HSEsol+SOC run on tetrabasic lead sulfate (Pb5SO8), -1% biaxial strain parallel to (001) finished: calculated E_gap = 3.10 eV
HSE12s run on MgCdZnHgTe4 (space group Pmm2), +1% uniaxial strain along [010] finished: calculated E_gap = 1.54 eV
DFT-r2SCAN run on Cd3Ag4MgCa2 (space group P-4m2) finished: volume per atom = 23.2 Å3/atom
SevenNet-0+D3(BJ) (machine-learned potential) run on ZrP2O6H2 (space group P-3m1) finished: heat of formation = -2.18 eV per atom